First-principles data

Within DFT-PBEsol, In<sub>2</sub>Pd<sub>6</sub>SbSn (Pmm2, no. 25) is found to have a heat of formation of -0.43 eV per atom.